Crystal  Case  Functional  R_Lu–O [Å]  R_Lu–F [Å]  F–Lu–O angle [degrees]
gaseous LuOF⁺  doublet, cation of: fluorooxolutetium  ωB97X-D3(BJ)  1.976  1.879  109